According to BEEF-vdW against the same structure relaxed again, Ta5Rh (#65) (compare: structure) has a BEEF-vdW energy difference, this structure minus the lower one in its trial report of 27 meV atom⁻¹.